a bilayer of WSSe (Se-W-S from the bottom) on MoSSe (S-Mo-Se from the bottom) midway between AbA BcB and AbA CaC stacking (sites lettered from the bottom, anions in capitals, strained to a common lattice) was studied in rev-vdW-DF2 (remark: not checked against measurements; sensitive to the choice of valence shells), where its ΔE relative to AbA BcB stacking equals 14.33 meV per unit cell and its vertical distance between the nearest atomic planes of adjacent layers equals 3.335 Å.
Within rev-vdW-DF2, a parallel bilayer of H-MoTe2 midway between AbA BcB and AbA CaC stacking (strain: -4% biaxial, stacking order: bottom → top, anions: uppercase) (remark: not checked against measurements; sensitive to the choice of valence shells) is found to have a ΔE relative to AbA BcB stacking of 17.98 meV per unit cell and a vertical distance between the nearest atomic planes of adjacent layers of 3.667 Å.